First-principles data

Task: estimate the r2SCAN meta-GGA result for HfGeSi4N8 (Pm) (remark: doubtful).
Answer: electron effective mass 0.81 m₀